DFT results

Q: What does r2SCAN give for the OsB2/GaN(0001) interface?
A: The interface energy per unit area is 2.17 J/m^2.